Calculated properties

Formula	Case	Method	Remark	Reduction in lattice thermal conductivity at 300 K [%]	Increase in thermal resistivity at 300 K [m K/kW]
beta-carborundum	Ta substituting for C, 1E20 defects/cm3 of charge +1, Ta relaxes away from the ideal site, phonon scattering by carriers not included	PBEsol (partly with r2SCAN force constants) + T-matrix and Boltzmann transport	the same calculation in r2SCAN missed its lab check on dopants that give free carriers; the defect's scattering is probably a little low; may not be converged in the phonon mesh; from a small supercell, whose images affect the defect strongly	76	6.4